Simulation summary

| formula | space group | system | theory | remark | result |
|---|---|---|---|---|---|
| otherwise H-covered Ge(001)-2×1 | - | reaction SnCl2(g) → SnCl2* (addition to dangling bonds; the Sn atom bridges the two sites) at the two atoms of one dimer (bare Ge and bare Ge), 2.56 nm² cell | RPBE//r2SCAN+rVV10 | r2SCAN+rVV10 missed its lab check on barriers; a barrierless path may exist; a lower path may exist | activation barrier (from the adsorbed state) 0.75 eV; transition-state energy (relative to the separated reactants) -0.17 eV; reverse barrier 0.16 eV |
| (001) surface of monoclinic WO$_3$, bare at first, after ligand exchange of 3.7 O per nm² at a ratio of 2 Cl per O | - | removal of one surface atom as WO2Cl2(g), A = 1.08 nm² per surface cell | HSE06//r2SCAN+rVV10 | not checked against measurements; an upper bound | removal energy (at the easiest site found, with any ligands taken from the surface) 2.42 eV |
| intermediate formed when HO$_2$⁻ oxidizes the Si-Si bond of the silicon model cluster SiH(SiH$_3$)$_2$-SiH$_3$ in water | - | 2 further explicit waters, etchant at 1 mol/L, multistep oxidation; at this point: with the bond whole | B3LYP-D4/C-PCM | - | Si-Si distance (bond to the leaving group) 2.382 Å |
| *Al(CH$_2$CHCH$_2$)I$_2$ → *AlI$_2$ + *CH$_2$CHCH$_2$ on the Al-terminated (10$\bar{1}$1) facet of Ni$_2$Al$_3$ | - | - | harmonic transition-state theory on RPBE//rev-vdW-DF2 | the barrier may be too low, as DFT didn't follow the whole path | log10 of the forward rate constant in s⁻¹ (200 °C) 4.9; log10 of the forward rate constant in s⁻¹ (300 °C) 6.2; log10 of the forward rate constant in s⁻¹ (400 °C) 7.2; log10 of the backward rate constant in s⁻¹ (300 °C, per site at unit coverages) 3.4; log10 of the reaction probability per collision from the gas (300 °C) 0.0 |
| gaseous GaMe2(CH2SiMe3) | - | name: dimethyl(trimethylsilylmethyl)gallium | binary-encounter-Bethe (BEB) theory on G0W0 levels//ωB97X-D3(BJ) | this method missed its lab check | peak total electron-impact ionization cross section 26.2 Å² |
| wurtzite AlN | - | vacancy-boron pair ($\mathrm{V_{N}}$–$\mathrm{B_{Al}}$), M$_{tot}$ = 1 μ_B at q = -2, M$_{tot}$ = 0 μ_B at q = -3, metastable state at q = -2 | r2SCAN meta-GGA | it has rearranged away from the named sites; one charge is never the lowest (negative U); the same atoms are lower as another defect | mass-weighted displacement ΔQ between the charge states (-2/-3) 1.97 amu^½ Å; largest displacement of an atom between the charge states (-2/-3) 0.29 Å |
| pristine Ni(111) | - | ordered monolayer of the thiol C6HF5S (R-SH → RS* + ½ H2, R = pentafluorophenyl), 2-molecule cell, 3.85 molecules/nm² | BEEF-vdW on rev-vdW-DF2 geometries | not checked against measurements | reaction energy per molecule (from the uncoated surface and the gas, negative if favourable) -1.47 eV; work function of the uncoated surface 5.28 eV |
| Nb in place of one Al atom in the top plane of the Al/Rh-terminated RhAl(110) surface | - | - | RPBE on rescaled rev-vdW-DF2 geometries | the same calculation in rev-vdW-DF2 missed its lab check on pure metals | substitution energy (Nb taken from solid Nb, Al returned to solid Al) 1.44 eV; segregation energy (from the like site 4.3 Å deep, negative if this site is favored) -0.30 eV |
| wurtzite GaN | #186 | vacancy-fluorine pair ($\mathrm{V_{Ga}}$–$\mathrm{F_{N}}$), lowest-energy configuration for each charge state | DD-r2SCAN | not checked against measurements | lowest principal value of the elastic dipole (positive if it expands the crystal) (charge 0) 4.0 eV; middle principal value of the elastic dipole (positive if it expands the crystal) (charge 0) 5.9 eV; highest principal value of the elastic dipole (positive if it expands the crystal) (charge 0) 7.1 eV |
| zinc-blende GaAs | #216 | oxygen-gallium pair ($\mathrm{O_{As}}$–$\mathrm{Ga_{As}}$), charge -1, Cs symmetry, atom: the defect's O, with 3 Ga as neighbours | r2SCAN meta-GGA | - | single-atom (Einstein) wavenumber (stiffest axis, with all other atoms held) 378 cm-1; single-atom (Einstein) wavenumber (middle axis, with all other atoms held) 371 cm-1; single-atom (Einstein) wavenumber (softest axis, with all other atoms held) 248 cm-1 |
| α-cristobalite SiO2(101) with 4.9 single silanols per nm² | - | band of the scissor of OH2 bonded to Mg (one mode per cell) at the reacting site before the step Mg-O-H* + Hf(NMe2)4 → Mg-O-Hf(NMe2)3* + HNMe2 (earlier: MgCp2 binds at O-H and loses Cp as CpH, then H2O replaces the grafted group's Cp with OH, releasing CpH), 1.6 nm² cell | r2SCAN+rVV10 | such values missed their lab check in r2SCAN+rVV10; other bonds also changed, which the equation doesn't show | harmonic wavenumber 1624 cm-1; harmonic wavenumber with D in place of H 1188 cm-1 |
| rutile (TiO$_2$) | - | molybdenum atom occupying a titanium lattice site, charge 0, spin 1, about C2h symmetry, nucleus: O with 2 Ti at 1.96 to 2.00 Å and 1 Mo at 1.97 Å, 1.97 Å from the atom with the most spin, mean of 2 alike | PBEsol on HSE06 geometries | - | isotropic ¹⁷O hyperfine coupling a 2.09 MHz; axial ¹⁷O hyperfine coupling b (A∥ = a + 2b) -3.28 MHz; quadrupole coupling eQVzz/h of ¹⁷O -0.95 MHz; net spin on the atom (in its Voronoi cell) 0.035 electrons |
| InP (F-43m) with 6.25% of the In atoms replaced by B (1.2×10²¹ cm⁻³) | - | non-SOC calculation, ordered array of charge-neutral dopants, undoped r2SCAN+rVV10 cell parameters | HSE06 on r2SCAN geometries | not checked against measurements | band velocity relative to the undoped band's (corrected for the array's band folding, conduction band, at the level that one electron per dopant would reach) 0.91; spectral weight kept by the unfolded band (conduction band, at the level that one electron per dopant would reach) 70 %; share of the band on B (conduction band, at the level that one electron per dopant would reach) 5.4 %; share of the band on the replaced atom before doping (conduction band, at the level that one electron per dopant would reach) 3.5 % |
| 3C-SiC | #216 | manganese atom occupying a silicon lattice site, 3C polytype, charge +1, spin 1, about Td symmetry, nucleus: Si with 4 C at 1.88 to 1.91 Å, 3.1 Å from the atom with the most spin, mean of 12 alike | HSE06 hybrid DFT | may be spin-contaminated; the isotropic part lacks core polarization | isotropic ²⁹Si hyperfine coupling a -15.2 MHz; axial ²⁹Si hyperfine coupling b (A∥ = a + 2b) -1.12 MHz |
| Cd–Te bond cleavage in Cd(OH)(H$_2$O)$_2$-TeH (a cluster model of CdTe) by HCl in aqueous solution | - | 1 M pre-complexed etchant, +3 explicit H2O, new metal-ligand bond forms first | LC-ωPBE-D3(BJ)/SMD//B3LYP-D4 | this method missed its lab check; a structure keeps a stray imaginary mode; includes the metal's uptake of water; the metal may hold too few waters | Gibbs energy of the reactant complex relative to the separated reactants (25 °C) -68.5 kJ/mol; Gibbs energy of the first transition state relative to the separated reactants (Cd-Cl forms, 25 °C) -60.2 kJ/mol; Gibbs energy of the intermediate relative to the separated reactants (with the bond whole and a new group other than water on the metal, 25 °C) -85.7 kJ/mol; Gibbs energy of the second transition state relative to the separated reactants (Cd-Te breaks, 25 °C) -29.4 kJ/mol; Gibbs energy of the product complex relative to the separated reactants (25 °C) -42.9 kJ/mol |
| amorphous-phase Ga$_2$O$_3$ | - | Ga atom (bonded to 5 O; 3.16 Å from the defect) at interstitial H (charge -1; as H on metal; nearest metals Ga at 1.6 Å, Ga at 2.8 Å, Ga at 2.9 Å, Ga at 3.0 Å and Ga at 3.2 Å) | HSE06 on r2SCAN geometries | such values missed their lab check; a learned potential made the glass; usually not the lowest form at this charge | quadrupole coupling C_Q of ⁷¹Ga -6.6 MHz |